First-principles data

Crystal & Space group & Method & Density [g/cm³] & Energy above competing phases [meV/atom] & Cohesive energy [eV/atom] \\
\hline
SrUO$_4$ & Pbcm & r2SCAN & 7.22 & 19 & 6.54 \\